formula & space group & system & method & remark & V/N [A^3/atom] \\
\hline
Mg2AsBr & R-3m, No. 166 & -0.5% isotropic strain within the (10-10) plane & LDA & doubtful: the cell isn't fully relaxed & 22 \\